Calculated properties

Calculations on B bound to the Si vacancy in NbSi$_2$ (P6$_2$22, #180) with PBEsol on rescaled r2SCAN geometries (remark: not checked against measurements) yield a log₁₀ c$_v$ for 50% B trapping at 100 °C (c$_v$ in vacancies per host atom) of -28.4, a log₁₀ c$_v$ for 50% B trapping at 400 °C (c$_v$ in vacancies per host atom) of -16.4 and a log₁₀ c$_v$ for 50% B trapping at 800 °C (c$_v$ in vacancies per host atom) of -10.8.
With collision-limit rate theory on CCSD(T)//ωB97X-D3(BJ), we obtain for the gas-phase ligand exchange CoCl2 + SiH3N(CH3)2 → Co(N(CH3)2)Cl + SiH3Cl (remark: not checked against measurements; no saddle was found, and the real rate may be far lower) an upper-bound log₁₀[k$_∞$(100 °C)/(cm³ molec⁻¹ s⁻¹)] of -14.4, an upper-bound log₁₀[k$_∞$(200 °C)/(cm³ molec⁻¹ s⁻¹)] of -13.2, an upper-bound log₁₀[k$_∞$(300 °C)/(cm³ molec⁻¹ s⁻¹)] of -12.4 and an upper-bound log₁₀[k$_∞$(400 °C)/(cm³ molec⁻¹ s⁻¹)] of -11.8.
With HSE06 ΔSCF on r2SCAN+rVV10 geometries, we obtain for a surface F atom (bonded to Al of the adsorbate; level with the adsorbate-free surface's top heavy atom) beside reacted AlMe2Cl (turned into C2H6AlClF (with F from the slab, on Si)) on fluorine-terminated silicon (111) with one fluorine atom on each outermost silicon atom (coverage 0.87 per nm²) (remark: its lab check passed, but had no case like this; an idealized termination; other products may be lower) a F 1s core-level binding energy (CLBE, from the surface's pre-adsorption vacuum level, aligned to one measured peak) of 690.76 eV.
Calculations on a C atom (bonded to 3 H and N; one of 8 alike) of intact adsorbed Ti(NMe2)4 on GaN(10$\bar{1}$0) (clean surface) (coverage 1.01 per nm²) with HSE06 ΔSCF on r2SCAN+rVV10 geometries (remark: not checked against measurements; partly dissociated, with a bond stretched by over 18%) yield a shift of the C 1s binding energy relative to C bonded to 3 H and N in gaseous Ti(NMe2)4, mean over 8 alike atoms of -0.21 eV.
With DFT-PBEsol, we obtain for interfacial Si at coincident Cu(111)/Ti(0001) (one solute atom per 0.66 nm², matched at 4:3 surface cells, rotated by 30°, Ti strained by -0.6% and -0.6%) (remark: the same calculation in r2SCAN missed its lab check; an idealized interface, with no sites tried inside the Ti; the conductor would break within itself first) a Rice-Wang change in work of separation per solute atom, solute on the Cu fracture surface (negative if embrittling) of -0.03 eV.
Calculations on a C atom (in CH4GaO; bonded to 3 H and Ga) of the adsorbed product of the step O-GaMe2* + H2O → O-GaMe(OH)* + CH4 (earlier: GaMe3 binds at O-H and loses Me as CH4) on hydroxylated bixbyite In2O3(111), with 3.4 bridging OH per nm² (coverage 0.56 per nm²) with HSE06 ΔSCF on r2SCAN+rVV10 geometries (remark: not checked against measurements; the product may have lower forms) yield a C 1s binding energy shift with respect to C bound to 3 H and one Ga in gaseous trimethylgallium of -1.15 eV.
Calculations on the gas-phase conversion of SnH(CH$_3$)$_3$ to SnH$_2$(CH$_3$)$_2$ via protonolysis by H$_2$ with release of CH$_4$ with r2SCAN-D4//ωB97X-D3(BJ) yield a ΔH$_r$(T = 298 K) of -33.4 kJ/mol.
With LAK on r2SCAN geometries, we obtain for a Zn atom (bonded to 4 O; 3.66 Å from the defect) at an O vacancy holding one H (charge -1; as H on metal; the missing O was bonded to 3 Ga and 1 Zn; nearest metals Ga at 1.6 Å, Ga at 1.7 Å, Ga at 2.3 Å, Zn at 2.6 Å and Ga at 3.4 Å) in amorphous ternary oxide containing gallium and zinc in a mole ratio of 5 to 1 (remark: such values missed their lab check; a learned potential made the glass; metals trap two of the electrons) a ⁶⁷Zn quadrupolar coupling constant C_Q of -17.6 MHz.
Calculations on the reaction Hf* + 4 Cl* + 3 CF3COOH(g) → Hf vacancy + HfCl(CF3COO)3(g) + 3 HCl(g) at a top Hf atom (originally bonded to 4 O and 3 Cl) on Cl-covered monoclinic HfO$_2$($\bar{1}$11), 9.2 Cl atoms/nm² (1.31 nm² cell) with HSE06-D3(BJ)//r2SCAN+rVV10 (remark: r2SCAN+rVV10 missed its lab check on which materials etch; includes the strain of a crowded layer; may include a rearrangement of the surface) yield a net reaction energy per atom removed of 2.09 eV.
With r2SCAN+rVV10, we obtain for the reaction GeH4(g) → GeH3* + H* (dissociative adsorption; GeH3 goes to the In rest atom and H to the In adatom) at an adatom and the nearest rest atom (bare In and bare In) on clean InN(0001)-2×2 with In adatoms (1.30 nm² cell) (remark: its electronic state is in doubt; the path was followed in a higher electronic state) a zero-point energy correction to the reaction energy from the separated reactants to the product of -0.02 eV.
Calculations on solute Cu at the Σ11 (113) [1$\bar{1}$0] symmetric tilt boundary of a bcc Mo bicrystal (substituting for Mo, 3.04 solute atoms per nm²) with r2SCAN + Landauer transport (remark: this method missed its lab check on pure metals' clean boundaries; may not be converged) yield an added area-specific resistance vs. the undoped boundary of 0.253 fΩ m², a specific resistance (resistance × area) of 1.11 fΩ m², an average electron reflection coefficient of 57.6 % and an areal Landauer conductance of 0.5182 ×10¹⁵ S/m².
With DFT-r2SCAN, we obtain for a near-interface V_Si decorated with H at the HfSiO$_4$–Si(001) interface (3.1 Å into the Si from interface 1, the upper (001) face of Si against HfSiO4) (remark: one site in one model; its depth differs with its charge; the same calculation in HSE06 missed its lab check) a (+1/0) charge transition level above the Si VBM of 0.11 eV.
With rev-vdW-DF2, we obtain for a bilayer of α-In2Se3-type Al2Te3 (fourfold side down) sliding from AbBcA BaAcB to AbBcA CbBaC stacking (sites lettered from the bottom, anions in capitals) (remark: not checked against measurements; rough, as the gap is nearly or fully closed) a change in the potential step ΔV = V(vacuum above) − V(vacuum below) of 23.5 mV and a switchable 2D polarisation (half the magnitude of the change in vertical dipole per unit area) of 0.104 pC/m.
Calculations on an O atom (bonded to 2 In and 2 Zn at 1.98 to 2.22 Å) in amorphous 2:1:3 indium-gallium-zinc oxide (defect-free, quenched sample 7) with HSE06 on r2SCAN geometries (remark: such values missed their lab check; a learned potential made the glass) yield a NQCC C_Q for ¹⁷O of -2.95 MHz.
With DFT-PBEsol, we obtain for perovskite SrHfO$_3$ doped with Bi and K on the Sr site (1 and 1 per 8 formula units, respectively) (lowest arrangement found, stress-free, space group Pm, pseudocubic axes a ≤ b ≤ c) (remark: not checked against measurements; includes local shifts around the defects) an avg. Hf polar shift ∥ a of 0.000 Å, an average b-axis polar displacement of hafnium atoms of 0.006 Å and a mean Hf polar displacement along the c axis of 0.022 Å.
Calculations on gaseous YCl3 (name: yttrium trichloride) with binary-encounter-Bethe (BEB) theory on G0W0 levels//ωB97X-D3(BJ) (remark: not checked against measurements) yield a total electron-impact ionization cross section Q$_{ion}$(12 eV) of 0.0420 Å², a total electron-impact ionization cross section Q$_{ion}$(15 eV) of 2.45 Å², a total electron-impact ionization cross section Q$_{ion}$(20 eV) of 6.19 Å², a total electron-impact ionization cross section Q$_{ion}$(30 eV) of 10.7 Å², a total electron-impact ionization cross section Q$_{ion}$(50 eV) of 14.1 Å² and a total electron-impact ionization cross section Q$_{ion}$(70 eV) of 14.6 Å².